Computed values

We ran HISS on interstitial H in non-crystalline In-Zn oxide of metal ratio In:Zn = 1:5 (remark: a learned potential made the glass; not checked against measurements; some of its traps are shallow in r2SCAN, and may ionise in a larger cell) and found that its inter-site SD of the energy change on going from the hydride to a hydroxyl beside two trapped electrons at net charge -1 is 0.50 eV.
We ran DD-PBE0 on interstitial H in non-crystalline In-Ge oxide of metal ratio In:Ge = 5:1 (remark: a learned potential made the glass; not checked against measurements; some of its traps are shallow in r2SCAN, and may ionise in a larger cell) and found that its inter-site SD of the energy change on going from the hydride to a hydroxyl beside two trapped electrons at net charge -1 is 0.43 eV.